We ran PET-OMat-S (machine-learned potential) on TiRuCN in P3m1 and found that its volume is 10 Å³/atom.